{"compound": "LaNi4Sn2", "space_group": "I4/mcm, #140", "method": "r²SCAN", "perceptual lightness L*": 73, "redness (a*)": 3, "CIELAB yellow-blue coordinate b*": -2, "CIE 1976 a,b chroma": 4}